DFT results

wurtzite GaN with Sc on 33.3% of the cation sites, (0001) film at +1% biaxial strain, one quasi-random Ga32Sc16N48 cell; DFT (LDA) (remark: not checked against measurements); electromechanical coupling factor kt² 15.8 %
(101) surface of α-cristobalite SiO2 with 4.9 Q³ silanols/nm², band of the bend of OH bonded to Si (mixed with the motion of the slab's own bonds; Si-O stretch of OH bonded to Si; the higher in wavenumber of 2 such; 3 modes per cell) at the reacting site before the step O-H* + HfBr4 → O-HfBr3* + HBr, cell area 1.6 nm²; rev-vdW-DF2 (remark: such values missed their lab check in r2SCAN+rVV10); harmonic vibrational frequency (intensity-weighted average) 976 cm-1
gas-phase reaction SiHCl3 + HF → SiFCl3 + H2; ωB97M-V//PBE0-D3(BJ) (remark: not checked against measurements; the barrier from the reactants' complex may be much higher); single-step enthalpy of the transition state relative to separated reactants at 298 K 137.7 kJ/mol; ΔG^‡ at 298 K, 1 bar for one step, referenced to isolated reactants 178 kJ/mol; ΔG^‡ at 500 K, 1 bar for one step, referenced to isolated reactants 206 kJ/mol; ΔG^‡ at 700 K, 1 bar for one step, referenced to isolated reactants 234 kJ/mol
CH2CH* → C2H2* + H* on Al/Sc-terminated Al3Sc(111); r2SCAN+rVV10//rev-vdW-DF2 (remark: the same calculation in rev-vdW-DF2 missed its lab check); activation energy from the adsorbed reactant 0.48 eV
amorphous indium gallium zinc oxide with an atomic ratio of In:Ga:Zn = 1:3:2, O atom (bonded to 1 In, 1 Ga and 1 Zn; 2.54 Å from the defect) at an O vacancy (charge 0; the missing O was bonded to 3 Ga; nearest metals Ga at 1.4 Å, Ga at 1.7 Å, Ga at 1.9 Å, Zn at 3.5 Å and Zn at 3.5 Å); HSE06 on r2SCAN geometries (remark: such values missed their lab check; a learned potential made the glass); oxygen-17 quadrupolar coupling C_Q 5.78 MHz
S substituting for Al at the metastable form of the coincidence interface of IrAl(110) with O-terminated α-quartz SiO2(0001), most favorable segregation site, 1 solute per 1.27 nm², supercell with 10:6 surface cells, rotation angle 0°, in-plane strains in SiO2 of 1.4% and -0.6%; DFT (r2SCAN) (remark: an idealized interface, with no sites tried inside the SiO2; the partner has distorted; the clean interface may be only metastable; the host has moments that may be an artifact); nearest Ir neighbor distance of the S solute 2.22 Å; nearest O neighbor distance of the S solute 2.92 Å; net Bader charge of the S solute -0.21 e; Voronoi cell volume of the S solute 17.8 Å3
clean Ru(0001), C atom (in CH3; bonded to 3 H, and to 3 Ru of the surface) of the adsorbed product of the step OMe* → O* + CH3* (earlier: OMe is adsorbed alone), adsorption density 0.99 nm⁻²; PBEsol ΔSCF on r2SCAN+rVV10 geometries (remark: the product may have lower forms); C 1s binding energy (referenced to the Fermi level, calibrated to one measured line) 284.23 eV
Zn diffusion within the Σ5 symmetric tilt grain boundary with (210) boundary plane and [001] tilt axis in fcc Cu; DFT (PBEsol) (remark: the same calculation in r2SCAN missed its lab check); activation energy for migration of the Zn–vacancy pair on Cu sites along [1-20] 0.53 eV; activation energy for migration of the Zn interstitial or interstitialcy along [001] 0.65 eV